elementary step Ru(PF3)3* + * → Ru(PF3)2* + PF3* on Ru(0001) by harmonic transition-state theory on RPBE//rev-vdW-DF2 (remark: an earlier saddle may be higher) → log10 of the forward rate constant in s⁻¹ (200 °C) 6.5, log10 of the forward rate constant in s⁻¹ (300 °C) 7.5, log10 of the forward rate constant in s⁻¹ (400 °C) 8.3, log10 of the backward rate constant in s⁻¹ (300 °C, per site at unit coverages) 7.6
the reaction MoH2Cp2* + O* → MoH2(Cp)* + cyclo[CH(O)CHCHCHCH]* on Mo(110) precovered with 11.4 O per nm², 1.75 nm² cell by harmonic transition-state theory on rev-vdW-DF2 (remark: this method missed its lab check on clean surfaces' barriers; the layer rearranges into a lower form than its reference; the layer has a lower arrangement that the search missed; the barrier may be far too high, as the path may not begin at the reactant's lowest pose; the barrier may be too low, as DFT didn't follow the whole path; DFT didn't follow the whole path; may be too fast, as any rise to the separated fragments isn't counted) → log10 of the forward rate constant in s⁻¹ (200 °C, per site at unit coverages) -5.6, log10 of the forward rate constant in s⁻¹ (300 °C, per site at unit coverages) -2.2, log10 of the forward rate constant in s⁻¹ (400 °C, per site at unit coverages) 0.2
HCN* → CN* + H* on Rh(211) by harmonic transition-state theory on RPBE//rev-vdW-DF2 → log10 of the forward rate constant in s⁻¹ (200 °C) 11.0, log10 of the forward rate constant in s⁻¹ (300 °C) 11.5, log10 of the forward rate constant in s⁻¹ (400 °C) 11.8, log10 of the backward rate constant in s⁻¹ (300 °C, per site at unit coverages) 6.7, log10 of the reaction probability per collision from the gas (300 °C) 0.0